DFT results

When Pt on C's site in Si2CN4 (space group Aea2) is calculated with r2SCAN meta-GGA, the nearest-neighbour distance dNN of Pt (neighbour: N), charge -2 is 1.79 angstrom, the platinum displacement from the lattice site in the -2 charge state is 0.57 angstrom, the nearest-neighbour distance dNN of Pt (neighbour: N), charge -3 is 1.96 angstrom, the platinum displacement from the lattice site in the -3 charge state is 0.78 angstrom, the nearest-neighbour distance dNN of Pt (neighbour: N), charge -4 is 2.01 angstrom and the platinum displacement from the lattice site in the -4 charge state is 1.21 angstrom.